revPBE+SOC run on trigonal Hf2SSe2Te (P3m1), Vac_S^{0} center, 24-atom cell, from the pure elements (remark: doubtful: it includes the strain energy of another functional's geometry) finished: E_form = 3.80 eV
DFT (PBEsol) run on monoclinic AlCu2InO4(010) surface (C2/m), 7.6 Å film finished: conduction band minimum below the vacuum level = 4.31 eV
DFT (PBE) run on MgLiBi (F-43m), (110) surface, 11.6 Å film (remark: doubtful: the cells may differ in a second way, such as a distortion that only some of them made, so their differences needn't come from the stated change) finished: workfunction = 3.67 eV
PET-OMat-S (machine-learned potential) run on rhombohedral C3NTi2Zr2 (R3m) finished: bulk modulus B = 228 GPa
MACE-MPA-0+D3(BJ) (machine-learned potential) run on monoclinic CdO7P2Zn (C2) finished: Hill-averaged shear modulus G_H = 44.38 GPa, Young's modulus E in the Hill approximation = 118.4 GPa, highest Gamma-point phonon wavenumber of the calculated cell = 1066 cm^-1, Poisson's ratio ν_H in the Hill approximation = 0.334, longitudinal acoustic velocity (polycrystalline average) = 6.253 km s⁻¹, transverse wave speed c_T in a polycrystalline solid = 3.124 km s⁻¹
DFT (PBE) run on zinc-blende OZn(110) surface, 6.5 Å film finished: conduction band minimum below the vacuum level = 4.62 eV; vs measured: OZn (P63mc): electron affinity = 4.3 eV
DFT (PBEsol) run on cubic AgInLiPd (F-43m) finished: softest optical mode frequency at q = 0 (negative if unstable) = 121.7 cm^-1
DFT (PBE) run on ScInN2 (P-3m1), Sn substituting for In (site 2 of 2), 1 in 9 finished: energy of substitution = 0.35 eV